First-principles data

- LiTaO3 (R3c), LiNbO3-type structure, in uniaxial strain normal to (11-20), lateral lattice held: HSE06 on r2SCAN geometries (remark: not checked against measurements) σ_ideal (uniaxial strain, est. at r2SCAN ε_peak) 10.9 GPa
- Ge (Fd-3m), in uniaxial strain normal to (110), lateral lattice held: HSE06 on r2SCAN geometries (remark: not checked against measurements) σ_ideal (uniaxial strain, est. at r2SCAN ε_peak) 15.8 GPa
- TiSi2 (Fddd), C54 structure, b < a < c, uniaxial strain perpendicular to (100), in-plane lattice parameters fixed: RPBE (remark: not checked against measurements) theoretical strength in uniaxial strain, taken at the first true-stress peak 19.6 GPa, engineering strain corresponding to the ideal tensile strength 12 %
- WSi2 (I4/mmm), C11b structure, in uniaxial strain normal to (100), lateral lattice held: r²SCAN (remark: not checked against measurements; in r2SCAN an instability sets in before the peak) theoretical strength in uniaxial strain, taken at the first true-stress peak 46.8 GPa, engineering strain corresponding to the ideal tensile strength 21 %, ideal strength σ_max normalised to the longitudinal elastic modulus 0.102
- TaN (P-6m2), WC-type crystal, 1D strain normal to (0001), transverse cell dimensions held constant: r²SCAN (remark: not checked against measurements; in r2SCAN an instability sets in before the peak) theoretical strength in uniaxial strain, taken at the first true-stress peak 116.8 GPa, engineering strain corresponding to the ideal tensile strength 33 %, ideal strength σ_max normalised to the longitudinal elastic modulus 0.135
- MoSi2 (I4/mmm), C11b structure, in uniaxial strain normal to (110), lateral lattice held: r²SCAN (remark: not checked against measurements; in r2SCAN an instability sets in before the peak) theoretical strength in uniaxial strain, taken at the first true-stress peak 40.3 GPa, engineering strain corresponding to the ideal tensile strength 21 %, ideal strength σ_max normalised to the longitudinal elastic modulus 0.086
- Al2O3 (R-3c), α-Al2O3 structure type, uniaxial deformation normal to the (10-10) plane, no Poisson relaxation: RPBE (remark: not checked against measurements) theoretical strength in uniaxial strain, taken at the first true-stress peak 30.0 GPa, engineering strain corresponding to the ideal tensile strength 12 %
- Si (Fd-3m), in uniaxial strain normal to (111), lateral lattice held: HSE06 on r2SCAN geometries (remark: not checked against measurements) σ_ideal (uniaxial strain, est. at r2SCAN ε_peak) 22.6 GPa
- Ta (Im-3m), strained along the (111) plane normal, no lateral cell relaxation: RPBE (remark: not checked against measurements; in r2SCAN an instability sets in before the peak) theoretical strength in uniaxial strain, taken at the first true-stress peak 33.0 GPa, engineering strain corresponding to the ideal tensile strength 42 %
- Ga2O3 (C2/m), prototype: β-Ga2O3, cell: b < c < a, beta = 104°, uniaxial strain ⊥ (100), lateral cell vectors fixed: HSE06 on r2SCAN geometries (remark: not checked against measurements; in r2SCAN an instability sets in before the peak) σ_ideal (uniaxial strain, est. at r2SCAN ε_peak) 13.6 GPa
- GaAs (F-43m), strained along the (100) plane normal, no lateral cell relaxation: HSE06 on r2SCAN geometries (remark: not checked against measurements; a rough estimate, from a coarse k-mesh) σ_ideal (uniaxial strain, est. at r2SCAN ε_peak) 21.2 GPa
- Al (Fm-3m), in uniaxial strain normal to (100), lateral lattice held: GGA-PBEsol (remark: not checked against measurements; in r2SCAN an instability sets in before the peak) theoretical strength in uniaxial strain, taken at the first true-stress peak 13.2 GPa, engineering strain corresponding to the ideal tensile strength 33 %